Computed values

PET-OMAD-S (machine-learned potential) run on GaAlAsSb in P3m1, under uniaxial strain of +1.6% in the [0001] direction (remark: without LO-TO splitting) finished: highest phonon wavenumber at q = 0 (without LO–TO splitting) = 317 cm^-1
PBE+U run on Li₂Fe₃BiO₈ in R3̄m finished: maximum spin magnetic moment on a single atom = 4.300 Bohr magnetons